DFT results

crystal, space group, case, theory, remark, result
monoclinic Na₂BeB₂O₅, No. 15, "N_O center, lattice site 4e (0, 0.43, 0.25), growth environment where the defect forms most readily", r²SCAN with HSE06 band edges, -, formation energy with Fermi level in mid gap 2.16 eV
(010)-oriented orthorhombic MgCdTe₂ surface, No. 31, "outermost layer MgTe, subsurface MgTe, from the bulk band edges", HSE, -, electron affinity 3.72 eV
rhombohedral Bi₃ScS₆, No. 148, "neutral V_Sc center, 3b lattice site, (x, y, z) = (0, 0, 0.5), Sc-rich chemical potential limit", r²SCAN+rVV10, -, unrelaxed formation energy 9.37 eV; change of net moment 1 μB
YTi₀.₅Al₀.₅O₃, No. 62, randomly substituted solid solution, r²SCAN+U, -, formation energy -3.64 eV per atom
zinc-blende GaP, -, "migration of the H interstitial, 1+ charge state", HSE, -, migration barrier (in all three dimensions) 0.80 eV
(110)-oriented tetragonal CaYAgZn surface, No. 99, "outermost layer CaYAgZn, subsurface CaYAgZn", r²SCAN, -, work function 3.18 eV
BaCaAs2, P-6m2, "(0001) surface, ending in half a plane of Ba over As", r²SCAN+rVV10, "The ionisation energy lies outside the usual range, so it may be wrong", surface energy 0.92 J/m²
Li2B6O9F2, Cc, interstitial F, r²SCAN with HSE06 band edges, -, zero phonon line (electron capture at charge 0) 6.04 eV; relaxation energy (electron capture at charge 0) 1.90 eV; mean phonon energy (electron capture at charge 0) 110 meV; lower bound on the Huang Rhys factor (electron capture at charge 0) 17.3; classical barrier to nonradiative capture (electron capture at charge 0) 2.26 eV; emission peak if radiative (electron capture at charge 0) 4.14 eV